Q: What does HSE06 on r2SCAN geometries give for an O atom (neighbours Ga at 1.84 Å (which has 4 O), Zn at 1.96 Å (4 O), In at 2.04 Å (4 O); 2.08 Å from the defect) at an O vacancy (charge +1; the missing O was bonded to 2 In and 1 Ga; nearest metals In at 2.0 Å, In at 2.2 Å, Ga at 2.8 Å, Zn at 3.8 Å and Zn at 4.0 Å) in amorphous InGaZnO4 of low density (5.53 g/cm³) (remark: a learned potential made the glass; this form is never the stable one in HSE06)?
A: The Ns↑ − Ns↓ in the atom's PAW sphere is 0.005 electrons and the p-orbital spin population in the atom's PAW sphere is 0.043 electrons.